Calculations on BiGa$_{2}$Te$_{4}$ (No. 126) with r2SCAN+rVV10 yield a magnetization M of 0.0 Bohr magnetons per atom.